Simulation summary

Si–N bond cleavage in the silicon nitride cluster model Si(NHSiH₃)₃-NH₂ by two HF molecules in aqueous solution (3 further explicit waters, etchant at 1 mol/L, its parts already together, associative path) was studied in PBE0-D3(BJ)/SMD//B3LYP-D4 (remark: this method missed its lab check), where its ΔG(separated reactants → intermediate adduct) at 25 °C equals -37.2 kJ/mol. Within LC-ωPBE-D3(BJ)/SMD//B3LYP-D4, the aqueous cleavage of the Ti-N bond of Ti(NH2)3-NHTi(NH2)3 (a cluster model of a nitrogen-rich nitride of Ti) by HF with H3O⁺ (3 further explicit waters, etchant at 1 mol/L, its parts already together, a path on which the metal first binds the new group) (remark: this method missed its lab check; includes the metal's uptake of water; the metal may hold too few waters; forms with a further bridge, which can be much lower, were left out) is found to have a Gibbs free energy change from the separated reactants to the bond-intact intermediate bearing a new non-water ligand on the metal center at 25 °C of -612.5 kJ/mol and a Gibbs energy at 25 °C of the second transition state, where the titanium–nitrogen bond breaks, referenced to infinitely separated reactants of -560.7 kJ/mol. Within ωB97M-V/SMD//B3LYP-D4, the H₃PO₄ pathway for Si–O cleavage of the SiO_xN_y model cluster Si(OSiH₃)₂(NH₂)-OSiH₃ in water (3 further explicit waters, etchant at 1 mol/L, associative path) (remark: this method missed its lab check) is found to have a ΔG(separated reactants → intermediate adduct) at 25 °C of -21.3 kJ/mol. Nb–N bond cleavage in NbO(OH)₂-NHNbO(OH)₂ (a cluster model of an oxidized niobium nitride surface) by HCl in aqueous solution (3 further explicit waters, etchant at 1 mol/L, its parts already together, a path on which the metal first binds the new group) was studied in ωB97M-V/C-PCM//B3LYP-D4 (remark: this method missed its lab check; includes the metal's uptake of water; the metal may hold too few waters; forms with a further bridge, which can be much lower, were left out), where its Gibbs free energy change from the separated reactants to the bond-intact intermediate bearing a new non-water ligand on the metal center at 25 °C equals -134.5 kJ/mol, its Gibbs free energy ΔG at 25 °C of the second transition state, in which the Nb–N bond breaks and H is transferred, referenced to infinitely separated reactants equals -103.0 kJ/mol and its G_rel of the product complex (25 °C, reference: infinitely separated reactants) equals -174.8 kJ/mol.